At the DFT-LDA level, a (010)-oriented surface of ordered Ga0.25Al0.75As in Cm, No. 8 (4.0-Å-thick slab) shows a γ_surf of 0.71 J m-2.

At the r²SCAN level, a (11-20)-oriented surface of InScO3 in R3c, No. 161 (10.9-Å-thick slab) shows a γ_surf of 1.56 J m-2.

According to optB88-vdW, a (11-20)-oriented surface of Al3PAs2 in P3m1, No. 156 (4.0-Å-thick slab) (remark: doubtful: it includes the strain energy of another functional's geometry) has a γ_surf of 0.77 J m-2.

At the GGA-PBE level, a (010)-oriented surface of TaW2 in Fmmm, No. 69 (4.6-Å-thick slab) shows a γ_surf of 2.94 J m-2.

According to r²SCAN, a (11-20)-oriented surface of La2Ni2I in P-6m2, No. 187 (8.1-Å-thick slab) (remark: doubtful: it includes the strain energy of another functional's geometry) has a γ_surf of 0.95 J m-2.

According to PET-MAD-S 1.6 (machine-learned potential), the (010) surface of Ti2HfCN2 in Imm2 (4.3 Å film) has a γ_surf of 1.77 J m-2.

At the AM05 level, a (100)-oriented surface of Ba2CaB2O6 in C2/m, No. 12 (12.6-Å-thick slab) (remark: doubtful: it includes the strain energy of another functional's geometry) shows a γ_surf of 0.95 J m-2.

At the DFT-LDA level, a (11-20)-oriented surface of HfMoCN in P3m1, No. 156 (7.4-Å-thick slab) (remark: doubtful: it includes the strain energy of another functional's geometry) shows a γ_surf of 3.22 J m-2.

According to r²SCAN, a (11-20)-oriented surface of CoNiSi4 in R-3m, No. 166 (9.4-Å-thick slab) (remark: doubtful: it includes the strain energy of another functional's geometry) has a γ_surf of 1.79 J m-2.

According to GGA-PBE, a (100)-oriented surface of CuAlH4 in Cmmm, No. 65 (11.8-Å-thick slab) has a γ_surf of 0.87 J m-2.

At the MACE-MPA-0+D3(BJ) (machine-learned potential) level, a (111)-oriented surface of cubic argentous oxide (8.1-Å-thick slab) shows a γ_surf of 0.78 J m-2.

According to DFT-LDA, a (001)-oriented surface of B20 nickel monosilicide in P2_13, No. 198 (8.9-Å-thick slab) (remark: doubtful: it includes the strain energy of another functional's geometry) has a γ_surf of 1.18 J m-2.